compound & system & functional & remark & result \\
\hline
gas-phase dissociation AlCl2(OPh) → AlCl(OPh) + Cl & - & r2SCAN-D4//ωB97X-D3(BJ) & not checked against measurements & bond dissociation energy at 0 K 4.92 eV \\
substrate-free ZrO2 film with a thickness of 5 cation layers, cut parallel to the (011) plane of the polar Pca21 crystal & polar along c, both faces bare & r2SCAN+rVV10 & not checked against measurements & energy of the crystal that it was cut from relative to the bulk monoclinic (P21/c) phase 34.8 meV per cation \\